DFT results

compound	system	functional	remark	result
amorphous Al2O3 with 7.2 OH per nm²	MoCl5 adsorbed on a full inhibitor layer of hexafluoroacetylacetone (enol) (bound by Hhfac + OH* → C5HO2F6* + H2O; 2.7 per nm²), less one molecule per cell,, 1.11 nm² cell	transition-state theory on r²SCAN+rVV10	not checked against measurements; one patch of a glass that a learned potential made; the slab has a lower form; with estimated vibrations	Arrhenius parameter Ea of molecular desorption at 400 °C 1.00 eV; log10 of the pre-exponential factor for molecular desorption in s⁻¹ at 400 °C 18.1; lg(k_des/s⁻¹), molecular desorption, T = 250 °C 8.5; lg(k_des/s⁻¹), molecular desorption, T = 400 °C 10.6; lg(k_des/s⁻¹), molecular desorption, T = 550 °C 12.0
clean (110) surface of tungsten	(dimethylamino)trimethylsilane adsorbed, 1.13 nm² cell	transition-state theory on optB88-vdW//r²SCAN+rVV10	not checked against measurements	Arrhenius parameter Ea of molecular desorption at 250 °C 1.09 eV; lg(k_des/s⁻¹), molecular desorption, T = 150 °C 6.1; lg(k_des/s⁻¹), molecular desorption, T = 250 °C 8.6; lg(k_des/s⁻¹), molecular desorption, T = 350 °C 10.2; lg(k_des/s⁻¹), molecular desorption, T = 450 °C 11.4